Sr2CrMoO6 (space group P21/c)
functional: r2SCAN+U
net spin moment: 0.20 μ_B/atom

YAu2In4 (space group P21/m)
functional: DFT-r2SCAN
plasma energy: 3.58 eV
square root of the mean-square Fermi velocity: 6.52 ×10⁵ m/s
interconnect figure of merit ρλ: 26.5 ×10⁻¹⁶ Ω m²
smallest intraband plasma frequency: 3.05 eV
plasma frequency along the direction where it is highest: 4.28 eV
ρλ product along the best axis: 19.0 ×10⁻¹⁶ Ω m²

Y6O5F8 (space group #14)
functional: DFT-r2SCAN
electron m* (∥ a): 1.9 m0
electron effective mass along the b axis: 2.0 m0
electron effective mass me* along the c direction: 5.3 m0

Sc8MnGa2 (space group #71)
functional: DFT-r2SCAN
average Bader volume of Sc: 15.7 Å³
average Bader volume of Mn: 37.9 Å³
average Bader volume of Ga: 37.0 Å³